Simulation summary

ωB97M-V//ωB97X-D3(BJ) predicts that the gas-phase dissociation Hhfac⁻ → hfac⁻ + H (parent molecule: hexafluoroacetylacetone (enol), hfac: the neutral radical of the hexafluoroacetylacetonato ligand) (remark: not checked against measurements) has an energy of dissociation at 0 K of 1.84 eV. ωB97M-V//ωB97X-D3(BJ) gives the gas-phase dissociation Pd(hfac)2⁻ → Pd(hfac) + hfac⁻ (hfac: hexafluoroacetylacetonato) (remark: not checked against measurements) an energy of dissociation at 0 K of 2.20 eV. ωB97M-V//ωB97X-D3(BJ) predicts that gas-phase cleavage of the parent ion NiBr(NH2)⁺ into the fragment ion Ni(NH2)⁺ and atomic Br (remark: not checked against measurements; a ground state's spin is unsure; spin-contaminated) has an energy of dissociation at 0 K of 1.74 eV. ωB97M-V//ωB97X-D3(BJ) predicts that the gas-phase dissociation Mg(allyl)⁺ → Mg⁺ + allyl (remark: not checked against measurements) has an energy of dissociation at 0 K of 1.55 eV. ωB97M-V//ωB97X-D3(BJ) predicts that the gas-phase dissociation Hacnac⁻ → acnac + H⁻ (parent molecule: 4-methylamino-3-penten-2-one, acnac: the neutral radical of the 4-methylamino-3-penten-2-onato ligand) (remark: not checked against measurements; more diffuse functions might bind the anion more; the ion is at best metastable; a dipole-bound anion wouldn't show in this basis) has an energy of dissociation at 0 K of 2.87 eV. ωB97M-V//ωB97X-D3(BJ) predicts that the gas-phase dissociation Hf(OH)2⁻ → Hf(OH) + OH⁻ (remark: not checked against measurements) has an energy of dissociation at 0 K of 4.01 eV. ωB97M-V//ωB97X-D3(BJ) predicts that the gas-phase dissociation Mo(NCMe)2⁻ → Mo(NCMe)⁻ + MeCN (NCMe: acetonitrile) (remark: not checked against measurements; spin-contaminated; a ground state's spin is unsure) has an energy of dissociation at 0 K of 0.30 eV. ωB97M-V//ωB97X-D3(BJ) predicts that the gas-phase dissociation Ir(O2CH)2⁻ → Ir(O2CH)⁻ (rearranged) + O2CH (remark: not checked against measurements; a ground state's spin is unsure) has an energy of dissociation at 0 K of 4.60 eV. ωB97M-V//ωB97X-D3(BJ) gives gas-phase cleavage of the parent ion TiHCl2⁺ into the fragment ion TiHCl⁺ and atomic Cl (remark: not checked against measurements; a ground state's spin is unsure) an energy of dissociation at 0 K of 3.57 eV. ωB97M-V//ωB97X-D3(BJ) gives the gas-phase dissociation ScCl3(PH3)⁻ → ScCl2(PH3) + Cl⁻ (remark: not checked against measurements; unsure, as CCSD(T) disagrees) an energy of dissociation at 0 K of 2.73 eV. ωB97M-V//ωB97X-D3(BJ) gives the gas-phase dissociation Si(OH)(OMe)2⁺ → Si(OMe)2 + OH⁺ (remark: not checked against measurements) an energy of dissociation at 0 K of 10.03 eV. ωB97M-V//ωB97X-D3(BJ) predicts that gas-phase cleavage of the parent ion IrH(PF3)⁺ into the fragment ion Ir(PF3)⁺ and atomic H (remark: not checked against measurements; unsure, as CCSD(T) disagrees; includes a large, rough spin-orbit shift) has an energy of dissociation at 0 K of 3.02 eV. ωB97M-V//ωB97X-D3(BJ) predicts that the gas-phase dissociation Zr(iPr)(OMe)3⁺ → Zr(iPr)(OMe)2⁺ (rearranged) + OCH3 (remark: not checked against measurements) has an energy of dissociation at 0 K of 3.36 eV. ωB97M-V//ωB97X-D3(BJ) predicts that the gas-phase dissociation InH(OEt)⁺ → In(OEt) + H⁺ (remark: not checked against measurements) has an energy of dissociation at 0 K of 7.59 eV. ωB97M-V//ωB97X-D3(BJ) gives the gas-phase dissociation EtCp⁺ → C7H8 (SMILES CCC1=CC=C[C]1) + H⁺ (parent molecule: ethylcyclopentadienyl radical) (remark: not checked against measurements; a ground state's spin is unsure) an energy of dissociation at 0 K of 10.43 eV. ωB97M-V//ωB97X-D3(BJ) gives the gas-phase dissociation InBr3(OMe2)⁺ → InBr3⁺ + Me2O (remark: not checked against measurements) an energy of dissociation at 0 K of 1.74 eV. ωB97M-V//ωB97X-D3(BJ) predicts that the unimolecular decomposition of ClO⁻ to O and Cl⁻ in vacuum (remark: not checked against measurements) has an energy of dissociation at 0 K of 1.39 eV. ωB97M-V//ωB97X-D3(BJ) predicts that the gas-phase dissociation SnMe(CF3)⁺ → Sn(CF3) + CH3⁺ (remark: not checked against measurements) has an energy of dissociation at 0 K of 3.61 eV. ωB97M-V//ωB97X-D3(BJ) gives the gas-phase dissociation GaMe2(SiH3)⁺ → GaMe2 + SiH3⁺ (remark: not checked against measurements) an energy of dissociation at 0 K of 2.71 eV. ωB97M-V//ωB97X-D3(BJ) gives gas-phase bond cleavage in ZrCl3(NH2)⁻ yielding ZrCl2(NH2) + Cl⁻ (remark: not checked against measurements) an energy of dissociation at 0 K of 2.46 eV. ωB97M-V//ωB97X-D3(BJ) gives the gas-phase dissociation AlMe2(Me-amd)⁺ → AlMe2⁺ + Me-amd (Me-amd: N,N'-dimethylacetamidinato) (remark: not checked against measurements) an energy of dissociation at 0 K of 3.50 eV. ωB97M-V//ωB97X-D3(BJ) gives CF3SO3H⁺ → F⁺ + CF2SO2OH in the gas phase (parent molecule: trifluoromethanesulfonic acid) (remark: not checked against measurements) an energy of dissociation at 0 K of 11.23 eV. ωB97M-V//ωB97X-D3(BJ) predicts that the gas-phase dissociation TiMe⁻ → Ti + CH3⁻ (remark: not checked against measurements; a ground state's spin is unsure) has an energy of dissociation at 0 K of 2.80 eV. ωB97M-V//ωB97X-D3(BJ) predicts that the gas-phase dissociation GaCl2(OH2)⁺ → GaCl(OH2)⁺ + Cl (remark: not checked against measurements) has an energy of dissociation at 0 K of 3.96 eV.